Simulation summary

[r2SCAN on r2SCAN+rVV10 geometries] α-cristobalite SiO2(101) with 2.4 OSiMe3 and 2.4 OH per nm², C atom (in C5H8O2; bonded to H and 2 C) of reacted acetylacetone (enol) (turned into C6H11O2 (with CH3 from the slab, on Si)), coverage 0.61 per nm² (remark: one of several forms of this termination; other products may be lower): Q_Bader of C (ground state) = 0.03 e, q_Bader(C) with the core hole (hole charge included) = -1.25 e, number of electrons gained by the adsorbate on core-hole formation from Bader analysis, which overestimates the charge transfer = 0.20